Calculated properties

rupture of the Si–N bond of Si(NHSiH3)2(NH2)-NH2 (a molecular model of silicon nitride) by the OH⁻ anion together with the N(CH3)4⁺ cation in water, 3 extra explicit H2O, [preassociated etchant] = 1 M, associative mechanism by LC-ωPBE-D3(BJ)/SMD//B3LYP-D4 (remark: this method missed its lab check; ωB97M-V's Si-N barriers are far below those from measured etch rates) => Gibbs energy barrier at 25 °C (largest rise from the reactants or any minimum reached first) 51.6 kJ/mol, log10 of the Eyring rate per bond in s⁻¹ (25 °C, 1 mol/L of preassociated etchant) 3.7
2D SnGeS2 (SnS prototype), top Ge+S, bottom Sn+S, structure relaxed starting from a polar configuration by HSE06 on r2SCAN+rVV10 geometries (remark: not checked against measurements) => in-plane 2D polarization 454 pC/m, electrostatic potential step (vacuum above minus below) -0.460 V, effective charge of a metal atom over its polar displacement 4.1 e
vitreous Sc2O3, one triplet O2 molecule, at one cell's bottleneck, in a ring of 4 Sc and 4 O atoms, centred 1.1 Å from the nearest atom of the undisturbed glass, closest contact O to Sc 2.21 Å by rev-vdW-DF2 on r2SCAN+rVV10 geometries (remark: not checked against measurements; a learned potential made the glass; bonds of the glass change; the search can miss sites where the gas takes an electron or reacts; for the intact gas, which may also react with the glass; the gas is partly an ion, which semilocal DFT favours; some of the gas's spin passes to the glass; one of the path's saddles is unconfirmed, so the barrier may be too low; a lower path may be missing) => barrier to permeation (highest point of the easiest path through the glass, relative to the free gas) 3.01 eV, barrier to diffusion (highest point of the easiest path through the glass, relative to the lowest site) 2.36 eV
initially bare Ge(100), with buckled dimers (p(2×2)), after adsorbing 4.7 Br per nm², removal of one surface atom as GeBr2(g), 1.28 nm² cell by RPBE//r2SCAN+rVV10 (remark: not checked against measurements; an upper bound) => removal energy (at the easiest site found, with any ligands taken from the surface) 1.96 eV
amorphous-phase Ga2O3, O atom (bonded to 3 Ga; 2.82 Å from the defect) at an O vacancy with one H 3.0 Å away (charge -1; as H on metal; the missing O was bonded to 3 Ga; the metals nearest to the vacant site are Ga at 1.5 Å, Ga at 1.8 Å, Ga at 2.3 Å, Ga at 3.2 Å and Ga at 3.5 Å) by HSE06 on r2SCAN geometries (remark: such values missed their lab check; a learned potential made the glass; metals trap two of the electrons) => quadrupole coupling C_Q of ¹⁷O 6.01 MHz
aqueous Si(OH)F2-OSiH3 + OH⁻ reaction (Si–O cleavage, SiO2 cluster model), microsolvated by 4 extra waters, 1 mol/L etchant, associative route by DLPNO-CCSD(T)/CBS//B3LYP-D4 plus ωB97M-V/SMD solvation (remark: this method missed its lab check) => Gibbs energy of the reactant complex relative to the separated reactants (25 °C) -41.3 kJ/mol, Gibbs energy of the first transition state relative to the separated reactants (Si-O forms and H transfer, 25 °C) 24.1 kJ/mol, Gibbs energy of the first intermediate relative to the separated reactants (adduct, 25 °C) 22.3 kJ/mol, Gibbs energy of the second intermediate relative to the separated reactants (adduct, 25 °C) -52.1 kJ/mol, Gibbs energy of the third transition state relative to the separated reactants (Si-O breaks, 25 °C) 10.7 kJ/mol, Gibbs energy of the product complex relative to the separated reactants (25 °C) -29.0 kJ/mol
clean (-111)-oriented monoclinic HfO2 surface, O atom (bonded to C and Si) of intact adsorbed Si(OEt)4, 0.76 nm⁻² coverage by PBEsol ΔSCF on r2SCAN+rVV10 geometries (remark: its lab check passed, but had no case like this) => core-level O 1s binding energy (from the vacuum level of the adsorbate-free surface, calibrated to one measured line) 537.45 eV, core-level O 1s binding-energy shift (relative to the substrate's own line) 1.80 eV
Bi at the Σ17 (530)[001] symmetric tilt boundary in bcc Mo, solute swapped for a Mo atom 0.5 Å from the plane of the boundary, one per 0.87 nm² of boundary area by r²SCAN (remark: this method missed its lab check) => segregation energy from a substitutional site in bulk Mo (negative if bound) -0.69 eV
V(C2H5O7P2)(OH)(H2O)3⁻ (aq), octahedral, triplet, ligand bound by 2 phosphoryl O, protonated at alcohol O and phosphoryl O; ligand, in any protonation state: 1-hydroxyethane-1,1-diphosphonate by B3LYP-D4/C-PCM with 12 explicit outer waters => mean bond length from V to the ligand's phosphoryl O 2.018 Å, mean bond length from V to hydroxide 1.899 Å, mean bond length from V to water 2.092 Å, number of hydrogen bonds donated to the outer waters 6, number of hydrogen bonds accepted from the outer waters 9
the aqueous equilibrium [Ge(OH)6]²⁻ + C3H6O3 ⇌ [Ge(C3H4O3)(OH)4]²⁻ + 2 H2O, ligand, in any protonation state: L-lactate by LC-ωPBE-D3(BJ)/SMD//B3LYP-D4 with no outer waters (remark: not checked against measurements, and ωB97M-V/SMD's mean absolute error on binding constants is 9.3 log units) => log10 of the equilibrium constant at 25 °C 15.4
F on O's site in amorphous In-Ga-Zn oxide (In:Ga:Zn = 2:1:1), charge +1, as a fluoride ion, with F bonded to Zn at 1.98 Å, In at 2.18 Å by r²SCAN (remark: a learned potential made the glass) => highest harmonic wavenumber of the defect's atoms, with the host held 416 cm-1, Bader charge of that F -0.80 e
Ti_2 cluster on α-cristobalite SiO2(101) (2.4 OSiMe3/nm², 2.4 OH/nm²), before reaction with the surface by r2SCAN+rVV10 (remark: this method missed its lab check; may include a change of the surface itself; an atom lies within the surface; rests on an intact structure that is metastable against reacting with the surface; the flat form may be barely stable, or a saddle) => energy of the heaped or upright form less the flat-lying form 0.92 eV
a free-standing (011) film of 8 cation layers cut from polar orthorhombic (Pca21) Hf0.5Zr0.5O2, polar axis c, Hf and Zr in alternate planes, at -1.5% biaxial strain, bare by r2SCAN+rVV10 (remark: not checked against measurements; it may have no barrier to the lower form; only metastable) => mean bond length in cation layer 7 (counted from the polarization's positive face) 2.113 Å, mean bond length in cation layer 8 (counted from the polarization's positive face) 2.078 Å
gas-phase reaction Al(CH3CH(CH3)O)(CH3)2 + Si(OH)2(OSiH3)2 → Al(OSi(OH)(OSiH3)2)(CH3CH(CH3)O)(CH3) + CH4, second reactant: a molecular model of a geminal silanol; surface modeled: silica by ωB97X-D3(BJ) (remark: the new group bends back onto the metal, which a surface may not allow) => Al-O Mayer bond order (new bond in the first product) 0.85
[ReO2(C6H6O7)(OH)(H2O)](aq), octahedral, singlet, ligand bound by 1 alcohol O and 1 carboxyl O, protonated at carboxyl O ×2; ligand, in any protonation state: citrate by B3LYP-D4/C-PCM with 12 explicit outer waters (remark: a species may have a lower form) => mean bond length from Re to the ligand's alcohol O 1.926 Å, mean bond length from Re to the ligand's carboxyl O 2.151 Å, mean bond length from Re to oxo 1.708 Å, mean bond length from Re to hydroxide 1.836 Å, mean bond length from Re to water 2.222 Å, number of hydrogen bonds donated to the outer waters 4
RuCl4* + AlCl3* → AlCl4* + RuCl3* step on the (110) surface of RuAl with mixed Al/Ru termination by rev-vdW-DF2 (remark: this method missed its lab check; close to its periodic image, so may depend on the cell's size; only an estimate, as no saddle converged; further bonds break past the saddle; the top lies below the separated reactants or products) => activation barrier from the separately adsorbed reactants 0.77 eV
N on O's site near the interface of SiO2 on Si(001), interface 2, depth 0.5 Å into a-SiO2, 2 silicon neighbors by HSE06 (remark: one site in one model; this method missed its lab check) => isotropic N-14 hyperfine coupling of the atom with the most spin (charge state 0) 12.6 MHz
AuAl2 (Fm-3m), Fe migration by the vacancy mechanism, on Al's site, paired with a vacancy of Al by PBEsol on r2SCAN geometries (remark: not checked against measurements; a lower path may be missing; activation energies built on it missed their lab check) => migration barrier (in all three dimensions) 1.11 eV, top of the highest hop in which the guest moves (above the lowest guest-vacancy pair) 1.06 eV
non-crystalline Ga-Zn oxide of metal composition Ga:Zn = 2:1, O atom (bonded to 2 Ga and 1 Zn; 2.73 Å from the defect) at interstitial H (charge +1; as a hydroxyl; nearest metals Ga at 2.4 Å, Zn at 2.5 Å, Zn at 2.6 Å, Ga at 2.8 Å and Ga at 3.1 Å) by LAK on r2SCAN geometries (remark: such values missed their lab check; a learned potential made the glass) => quadrupole coupling C_Q of ¹⁷O 4.35 MHz
triclinic ordered GeSe0.25S0.75 (No. 2), Ru-for-Ge substitution, alloy with ordered site occupancy, 2i crystallographic site with 3 adjacent sulfur atoms, 2.44 Å away on average by r2SCAN+rVV10 with HSE06 band edges => highest stable charge 0.00 e, lowest stable charge -2 e
CO on the hydroxylated (001) facet of monoclinic-phase ZrO2 bearing 7.5 bridging OH nm⁻², associative (non-dissociative) adsorption at 0.93 nm⁻² by HSE06-D3//r2SCAN+rVV10 (remark: not checked against measurements) => adsorption energy (negative if bound) -0.36 eV
amorphous In-Ga-Zn oxide (In:Ga:Zn = 1:3:2), O atom (bonded to 2 Ga and 2 Zn; 3.63 Å from the defect) at interstitial H (charge +1; as a hydroxyl; nearest metals Ga at 2.5 Å, Ga at 2.5 Å, Ga at 3.3 Å, Zn at 3.4 Å and Ga at 3.5 Å) by HSE06 on r2SCAN geometries (remark: such values missed their lab check; a learned potential made the glass) => quadrupole coupling C_Q of ¹⁷O 3.06 MHz
a shorted capacitor of tetragonal (P4mm) KNbO3 (001) between SrO-ended SrNbO3(001) electrodes, 17 cation planes thick, ending in NbO2, cubic perovskite SrNbO3 strained to fit the film, started as one domain, polarity named as it started, at the interface that the polarization points away from by r2SCAN+rVV10 (remark: not checked against measurements; the film split into two opposed domains, so its polarization and field are only means) => areal density of contacts from the film's Nb to the electrode's Sr 25.4 per nm², shortest length of contacts from the film's Nb to the electrode's Sr 3.45 Å, mean length of contacts from the film's Nb to the electrode's Sr 3.45 Å, areal density of contacts from the film's K to the electrode's Sr 6.3 per nm², shortest length of contacts from the film's K to the electrode's Sr 4.06 Å, mean length of contacts from the film's K to the electrode's Sr 4.06 Å
layered hexagonal (held flat) GaN with Ca on 16.7% of the cation sites and Zr on 16.7% of the cation sites, clamped to the wurtzite phase's (0001) plane at +2% biaxial strain, one quasi-random Ga32Ca8Zr8N48 cell by r2SCAN+rVV10 => volume per cation site 24.56 Å³, c/a ratio 1.415, mean in-plane stress (positive if tensile) -7.5 GPa